{"formula": "monoclinic HfO₂", "sg": "#14", "case": "Al–Nb complex (AlHf–NbHf), ground-state configuration in each charge state", "xc": "DD-r2SCAN", "remark": "the supercell may bias an open shell's anisotropy; not checked against measurements", "lowest eigenvalue of the elastic dipole tensor in charge state -1, with the Fermi level at the VBM (positive for lattice expansion) [eV]": -20.6, "median eigenvalue of Pij for q = -1 and EF = Ev (positive = lattice expansion) [eV]": -4.6, "P1 in the -1 charge state for EF = Ev (elastic dipole principal values ordered P1 ≥ P2 ≥ P3, positive for dilatation of the crystal) [eV]": -1.9}
{"formula": "α-Al2O3", "sg": "R-3c", "case": "Hf on Al's site next to Mg on Al's site, charge +1, spin 1/2, about C1 symmetry, nucleus: Mg with 6 O at 1.89 to 2.36 Å, part of the defect, 2.36 Å from the atom with the most spin", "xc": "hybrid DFT (HSE06)", "²⁵Mg quadrupolar coupling constant CQ [MHz]": 10.8, "quadrupolar asymmetry parameter ηQ": 0.60, "net spin within the atom's Voronoi cell [electrons]": 0.005, "PAW-sphere s spin population of the atom [electrons]": -0.001, "Nd↑ − Nd↓ in the atom's PAW sphere [electrons]": 0.001}
{"formula": "glassy InGaZnO₄", "case": "one Kr atom, bottleneck geometry for a single cell: centre to nearest atom of the empty glass 1.62 Å, shortest guest–glass separation Kr···Zn 2.59 Å", "xc": "r2SCAN+rVV10", "remark": "a learned potential made the glass; bonds of the glass change; a lower path may be missing", "hop length [Å]": 0.7, "max net atomic shift over the hop (glass atoms only) [Å]": 1.5, "single-hop migration barrier from the shallower site (coarser settings) [eV]": 0.06, "single-hop migration barrier from the deeper site (coarser settings) [eV]": 0.37}
{"formula": "a-InGaO (In:Ga = 1:5)", "case": "O atom (bonded to 1 In and 2 Ga; 3.13 Å from the defect) at interstitial H (charge +1; as a hydroxyl; nearest metals Ga at 2.4 Å, Ga at 2.5 Å, Ga at 2.6 Å, Ga at 2.8 Å and Ga at 3.1 Å)", "xc": "LAK on r2SCAN geometries", "remark": "such values missed their lab check; a learned potential made the glass; includes a lasting rearrangement of the glass", "¹⁷O quadrupolar coupling constant C_Q [MHz]": 6.11}
{"formula": "In-Ga-Zn oxide (amorphous, 3:2:1 metal atomic ratio)", "case": "In atom (neighbours O at 2.07, 2.10, 2.11, 2.11 and 2.26 Å; nearest metal Ga at 2.91 Å; 2.33 Å from the defect) at an O vacancy (charge +2; the missing O was bonded to 4 In; nearest metals In at 2.3 Å, In at 2.5 Å, In at 2.6 Å, In at 2.9 Å and In at 3.2 Å)", "xc": "HSE06 ΔSCF on r2SCAN geometries", "remark": "not checked against measurements; a learned potential made the glass; without the cell's charged background, about 0.2 eV higher per unit of positive charge", "In 3d BE shift vs. mean In BE of the defect-free film [eV]": 0.59}
{"formula": "gaseous Mn(OH)(acac)", "case": "name: (acetylacetonato)(hydroxo)manganese", "xc": "G0W0@ωB97X-D3(BJ)//ωB97X-D3(BJ)", "remark": "not checked against measurements", "vertical ionization energy from occupied level 7 (counted from the HOMO, degenerate levels as one) [eV]": 10.6, "vertical ionization energy from occupied level 8 (counted from the HOMO, degenerate levels as one) [eV]": 11.0, "vertical ionization energy from occupied level 9 (counted from the HOMO, degenerate levels as one) [eV]": 11.4, "vertical ionization energy from occupied level 10 (counted from the HOMO, degenerate levels as one) [eV]": 11.5, "vertical ionization energy from occupied level 11 (counted from the HOMO, degenerate levels as one) [eV]": 11.7, "vertical ionization energy from occupied level 12 (counted from the HOMO, degenerate levels as one) [eV]": 12.2}
{"formula": "diffusion of the interstitial C along the coincidence interface of Al3Sc(111) with N-terminated WC-type TaN(0001)", "case": "matched at 1:4 surface cells, rotated by 0°, TaN strained by -1.6% and -1.6%", "xc": "DFT (r2SCAN)", "remark": "this method missed its lab check; an idealized interface", "ΔEm ([101̄]) [eV]": 1.25, "ΔEm ([1̄21̄]) [eV]": 1.25, "lowest-direction migration energy relative to bulk [eV]": -0.73, "migration barrier in the easiest direction minus the bulk's, plus the segregation energy [eV]": -0.83}
{"formula": "H-terminated Si(111) (one H per surface Si atom)", "case": "reaction Si-H* + Zr(NMe2)4 → Si-Zr(NMe2)3* + HNMe2 (ligand exchange on a hydrogen-ended surface), A_cell = 1.15 nm²", "xc": "HSE06-D3(BJ)//r2SCAN+rVV10", "remark": "its k-points omit Γ, so the gap may be too wide", "E_LUMO − E_vac of the slab after reaction, with any gaseous byproduct removed [eV]": -2.41}
{"formula": "the aqueous cleavage of the Si-O bond of Si(C6H5)(OH)2-OSiH3 (a cluster model of a low-k film or a silane's monolayer) by HF with H3O⁺", "case": "3 further explicit waters, etchant at 1 mol/L, its parts already together, associative path", "xc": "ωB97M-V/SMD//B3LYP-D4", "remark": "this method missed its lab check", "free energy of activation ΔG_act (25 °C, max. rise from reactants or any prior minimum) [kJ mol⁻¹]": 53.4, "log10 of the pseudo-first-order Eyring rate constant per bond in s⁻¹ at 25 °C and 1 mol/L preassociated etchant": 3.4}
{"formula": "the reaction NH3* + I* → NH2* + HI* on Si-terminated Mo5Si3(110)", "xc": "harmonic transition-state theory on r2SCAN+rVV10//rev-vdW-DF2", "remark": "the same calculation in rev-vdW-DF2 missed its lab check on barriers", "200 °C forward rate constant per site at unit coverages, log10(k/s⁻¹)": -7.1, "300 °C forward rate constant per site at unit coverages, log10(k/s⁻¹)": -3.6, "400 °C forward rate constant per site at unit coverages, log10(k/s⁻¹)": -1.2, "log10 of the backward rate constant in site⁻¹ s⁻¹ at 300 °C and unit coverages": 6.5}
{"formula": "rhombohedral BaTiO3", "sg": "R3m", "case": "interstitial C", "xc": "hybrid DFT (HSE06)", "remark": "a lower state may be missing; the host's gap is unsure; this method missed its lab check", "trap depth Ec − Et (−/2+) [eV]": 0.85, "trap depth Ec − Et (2−/−) [eV]": 0.46}
{"formula": "bare Ti(0001) surface", "case": "C atom (in C6H12NSi2; bonded to 3 H and Si; C-Si 1.86 Å) of reacted SiMe3(NHSiMe3) (split into C6H12NSi2 (on Ti) and 7 × H (on Ti)), at a coverage of 0.84/nm²", "xc": "PBEsol ΔSCF on r2SCAN+rVV10 geometries", "remark": "its lab check passed, but had no case like this; other products may be lower; the hole is probably overscreened in this small cell; a charge-transfer final state, so the main line may lie higher", "C 1s core-level binding energy (CLBE, Fermi-level reference, aligned to one measured peak) [eV]": 284.76}
{"formula": "wurtzite GaN", "case": "Sn–H complex (Sn_{Ga}–Hᵢ), net magnetization 1 μB (q = +1), 0 μB (q = 0), metastable geometry for q = 0", "xc": "DFT (r2SCAN)", "remark": "one charge is never the lowest (negative U); such barriers missed their lab check, and real ones can be far lower", "Marcus barrier for conduction-band electron capture by the +1 charge state [eV]": 0.00, "classical thermal barrier for hole capture from the 1D configuration-coordinate model, starting charge state 0 [eV]": 0.30, "Marcus activation energy for hole capture by the defect in charge state 0 [eV]": 0.23}
{"formula": "the gas-phase dissociative electron attachment e⁻ + GeCpCl3 → GeCpCl2⁻ + Cl", "xc": "PBE0-D3(BJ)//ωB97X-D3(BJ)", "remark": "not checked against measurements", "0 K thermochemical limit for the reaction [eV]": 0.50}
{"formula": "amorphous Ga-Zn oxide (Ga:Zn = 1:1)", "case": "O atom (bonded to 1 Ga and 3 Zn; 2.97 Å from the defect) at interstitial H (charge -1; as H on metal; nearest metals Zn at 1.6 Å, Zn at 1.8 Å, Ga at 2.8 Å, Zn at 2.9 Å and Zn at 2.9 Å)", "xc": "HSE06 on r2SCAN geometries", "remark": "such values missed their lab check; a learned potential made the glass; usually not the lowest form at this charge", "¹⁷O quadrupolar coupling constant C_Q [MHz]": -3.05}
{"formula": "β-ZrF₄(100) carrying one extra ZrF₄ formula unit", "case": "reaction Zr(PEt3)2* + 4 F* → ZrF4(PEt3)2(g) at the added Zr atom (originally bonded to 6 F), 1.54 nm² slab cell", "xc": "rev-vdW-DF2//r2SCAN+rVV10", "remark": "not checked against measurements; a state may be metastable; crowded by its periodic images", "energy to desorb the etch product [eV]": 2.30}
{"formula": "a-GaZnO (Ga:Zn = 5:1)", "case": "O atom (neighbours Ga at 1.78 Å (which has 4 O), Ga at 1.82 Å (4 O); 2.51 Å from the defect) at an O vacancy with two H 3.8 and 4.0 Å away (charge +1; as unbonded H and H on metal; the missing O was bonded to 3 Ga; the metals nearest to the vacant site are Ga at 1.7 Å, Ga at 2.1 Å, Ga at 2.5 Å, Ga at 3.0 Å and Ga at 3.4 Å)", "xc": "DFT (r2SCAN)", "remark": "a learned potential made the glass; this form is never the stable one in HSE06", "A_iso(¹⁷O) [MHz]": -10.5, "¹⁷O hyperfine principal value (smallest in magnitude) [MHz]": 2.7, "principal ¹⁷O hyperfine coupling constant of intermediate magnitude [MHz]": 3.3, "¹⁷O hyperfine tensor eigenvalue of greatest magnitude [MHz]": -37.6}
{"formula": "In-Ga-Zn oxide (amorphous, 2:3:1 metal atomic ratio)", "case": "H atom (of a hydroxyl; nearest O at 0.984 and 1.94 Å; its O has In at 2.23 Å (which has 6 O), In at 2.26 Å (5 O), In at 2.40 Å (6 O)) at interstitial H (charge +1; as a hydroxyl; nearest metals Ga at 2.5 Å, In at 2.6 Å, In at 2.6 Å, In at 2.8 Å and Zn at 3.2 Å)", "xc": "DFT (r2SCAN)", "remark": "such values missed their lab check, which had only other elements; a learned potential made the glass; includes a lasting rearrangement of the glass", "²H quadrupole coupling C_Q (eQV_zz/h) [MHz]": 0.241, "ηQ": 0.06}
{"formula": "the reaction NH3* → NH2* + H* on Ru(0001) precovered with 5.9 C2H5 per nm²", "case": "1.02 nm² cell", "xc": "harmonic transition-state theory on r2SCAN+rVV10//rev-vdW-DF2", "remark": "the same calculation in rev-vdW-DF2 missed its lab check on clean surfaces' barriers", "log10 of the forward rate coefficient in s⁻¹ at 200 °C": 2.2, "log10 of the forward rate coefficient in s⁻¹ at 300 °C": 4.1, "log10 of the forward rate coefficient in s⁻¹ at 400 °C": 5.5, "log10 of the backward rate constant in site⁻¹ s⁻¹ at 300 °C and unit coverages": 2.1, "log10 of the reactive sticking probability at 300 °C, assuming no blocking by the layer": -7.3}
{"formula": "Co", "sg": "#225", "case": "foreign Al atom on the (111) crystal face, substitutional Al in the topmost Co layer midway between close-packed steps (type B, triangular microfacet), Al–Al spacing 7.3 Å in the step direction, unreconstructed vicinal (332) with 11.3 Å terraces", "xc": "DFT (PBEsol)", "height relative to the unrelaxed terrace [Å]": 0.23, "minimum Al-Co distance [Å]": 2.48}
{"formula": "one sulfur atom introduced into the amorphous Ta₃₆Si₁₄N₅₀ structure", "case": "in one cell, at the most stable site, with nearby atoms Ta 2.42, Ta 2.44, Ta 2.47, Ta 2.51, N 2.72, N 2.75, Si 2.76 Å away", "xc": "DFT (r2SCAN)", "remark": "a most stable site has a host atom moved to another place, and a lower one may have been missed; a learned potential made the glass", "frequency of the lowest of three localized S vibrations with the host held fixed [cm-1]": 311, "second-highest of the three vibrational frequencies of S in the frozen host [cm-1]": 365, "S vib. freq. (highest of 3, fixed host) [cm-1]": 454}
{"formula": "reaction Si3H8* → SiH3SiHSiH3* + H* on Si-terminated MnP-type RhSi(011) (axes b < a < c) precovered with 4.4 PF3 per nm²", "case": "slab cell with a surface area of 1.58 nm²", "xc": "r2SCAN+rVV10//rev-vdW-DF2", "remark": "the same calculation in rev-vdW-DF2 missed its lab check on clean surfaces' barriers", "ETS relative to the gas-phase reactant [eV]": -0.14}
{"formula": "Dy₂O₃", "sg": "#206", "case": "Dy-site Mg (MgDy), at the 8a Wyckoff position with 6 O nearest neighbours, average distance 2.28 Å", "xc": "DFT (r2SCAN)", "remark": "this charge state isn't settled", "dNN(Mg–O) at q = +3 [Å]": 1.99, "off-centre displacement of the Mg atom at charge +3 [Å]": 0.48}
{"formula": "HfZrO₄", "sg": "#7", "case": "W–vacancy complex (WHf–VO), polar orthorhombic phase, Hf and Zr in alternate (001) planes, charge -1, spin 1/2, on the O site with 1 Hf and 2 Zr at a mean 2.11 Å, about C1 symmetry, nucleus: Zr with 7 O at 2.03 to 2.32 Å, 3.44 Å from the atom with the most spin", "xc": "DD-PBE0 on HSE06 geometries", "remark": "hardly checked against measurements for such a metal; this charge is never the stable one; the ground state is unsure; the isotropic part is numerically unsure by about 3 MHz; the isotropic part lacks core polarization", "isotropic hyperfine parameter a for zirconium-91 [MHz]": -7.25}
{"formula": "structurally reorganized variant of NH₂- and NH-bearing amorphous Si₃N₄", "case": "recoil ejection of N from the surface, PKA: N with 3 N–Si bonds to the surface, depth from topmost atom: 2.80 Å, E_PKA = 11.79 eV, direction: outward normal, cell: 1.16 nm², temperature: 0 K, one trajectory", "xc": "r2SCAN molecular dynamics", "remark": "a learned potential made the glass", "outward normal displacement of N at t = 74.35 fs [Å]": 3.52}
{"formula": "MgO", "sg": "#225", "case": "O-site S (SO), charge +3, spin 1/2, about C1 symmetry, nucleus: S with 1 O at 1.69 Å and 6 Mg at 2.20 to 2.74 Å, part of the defect and with the most spin", "xc": "r2SCAN on HSE06 geometries", "remark": "this charge is never the stable one; the isotropic part lacks core polarization", "isotropic hyperfine parameter a for ³³S [MHz]": 41.7, "uniaxial hyperfine constant (A∥ − a)/2 of sulfur-33 [MHz]": 42.4}
{"formula": "otherwise H-capped (0001̄) surface of the 4H polytype of SiC", "case": "reaction F* + H* → HF(g) (recombinative desorption) at two neighbouring top atoms (C-F and C-H), A_cell = 0.98 nm²", "xc": "HSE06-D3(BJ)//r2SCAN+rVV10", "remark": "its electronic state is in doubt; its k-points omit Γ, so the gap may be too wide", "computed E_LUMO − E_HOMO of the thin slab in the TS configuration (surface states counted) [eV]": 0.86}
{"formula": "hydroxylated α-cristobalite SiO₂(101) (single silanols, 4.9 OH/nm²)", "case": "band of the bend of OH bonded to Si (mixed with the Si-O stretch of OH bonded to Si; 2 modes per cell) at the reacting site before the step O-HfBr3* + NH3 → O-HfBr2(NH2)* + HBr (earlier: HfBr4 binds at O-H and loses Br as HBr), 1.6 nm² per periodic cell", "xc": "rev-vdW-DF2", "remark": "such values missed their lab check in r2SCAN+rVV10", "intensity-weighted band centre (harmonic) [cm-1]": 878}
{"formula": "MoCl4 adsorbed on Si-terminated tetragonal MoSi2(112) precovered with 4.0 N(CH3)2 per nm²", "case": "1.24 nm² cell", "xc": "r2SCAN+rVV10//rev-vdW-DF2", "remark": "the same calculation in rev-vdW-DF2 missed its lab check on clean surfaces; the surface itself rearranges; a bond is so stretched that an adsorbate may be little more than its pieces; the layer rearranges into a higher form than its reference, and a lower one may exist; an adsorbed state may be short-lived", "adsorption energy, with more negative values meaning stronger binding [eV]": -0.45}
{"formula": "sphalerite (ZnS)", "case": "Au in an interstitial position (Auᵢ)", "xc": "DD-RSH-CAM", "remark": "a lower state may be missing; a charge may not be stable; this method missed its lab check on levels", "ZPL energy for hole capture by the 0 charge state [eV]": 3.46, "lattice reorganization energy λ (h⁺ capture, initial q = 0) [eV]": 0.71, "average vibrational quantum for hole capture by a center of charge 0 [meV]": 27, "classical barrier for nonradiative hole capture in charge state 0 [eV]": 2.65, "Eem (radiative h⁺ capture, initial charge 0) [eV]": 2.75, "emission linewidth at room temperature for hole capture by the 0 charge state [eV]": 0.47}
{"formula": "gaseous SiMeBr2", "case": "name: dibromo(methyl)silicon", "xc": "binary-encounter-Bethe (BEB) theory on G0W0 levels//ωB97X-D3(BJ)", "remark": "not checked against measurements", "electron energy E_max at peak ionization cross section [eV]": 61}
{"formula": "Cu", "sg": "#225", "case": "foreign Ge atom on the (111) crystal face, stepped (557) surface, unreconstructed, close-packed {100}-faceted steps, 12.4 Å terraces, Ge spacing 7.6 Å along the step, referenced to substitutional Ge on a mid-terrace top-layer Cu site", "xc": "DFT (PBEsol)", "remark": "not checked against measurements; sensitive to the k-mesh", "relative energy of the solute on a step-edge Cu lattice site [eV]": -0.13, "substitutional site energy at a surface-layer Cu position at the step bottom [eV]": 0.25, "site energy as a step-attached adatom (extra Cu atom referenced to the bulk) [eV]": 0.14, "site energy as a terrace adatom (extra Cu atom referenced to the bulk) [eV]": 1.00}